Simulation summary

compound; symmetry; case; experimental value; functional; remark; bulk modulus [GPa]
rhombohedral Rb3K2LiAs2; R-3m, rhombohedral; at the lattice parameters of Rb3K2LiSb2; -; DFT-PBEsol; -; 7
orthorhombic Mn2HfWO8; Cmmm, orthorhombic; -; -; MACE-MPA-0 (machine-learned potential); -; 165
rhombohedral Ru2RhAl4; R-3m, rhombohedral; -; -; DFT (r2SCAN); -; 173
HfRh; Pmma; -; -; PET-OMAD-S (machine-learned potential); doubtful: it relaxed to a cell whose proportions differ from the given one's by over 8%; 180
hexagonal ThBi; P6_3/mmc, hexagonal; -; -; PET-MAD-S 1.6 (machine-learned potential); -; 52
monoclinic CoPd3Au2Sn8; Pm, monoclinic; -; -; PET-OMat-S (machine-learned potential); -; 77
SrMnNiAs2; I-4m2; -; -; DFT (r2SCAN); -; 60
trigonal PtCu2Al3; P-3m1, trigonal; -; -; DFT (r2SCAN); -; 159
La2Hf2O7; C2/m; -; -; DFT (r2SCAN); -; 109
monoclinic SnSO3; P2_1/m, monoclinic; -; -; SevenNet-0 (machine-learned potential); doubtful: the cell is unstable against strain in DFT; 16
orthorhombic Al2SiO5; Cmcm, orthorhombic; -; Al2SiO5 (sillimanite, Pnma): bulk modulus = 170 GPa (single crystal, approximate value, isothermal, high-pressure X-ray diffraction); DFT-PBEsol; -; 222
monoclinic Fe3Pd8; C2/m, monoclinic; -; -; DFT-PBEsol; -; 198